DFT results

When a (10-10) slab of Al3Co2PtZr3 (#189) (film 12.0 angstroms in thickness) is calculated with GGA-PBEsol, the electronic DOS in a window of about ±0.2 eV centered on the Fermi energy is 0.763 states/eV per atom.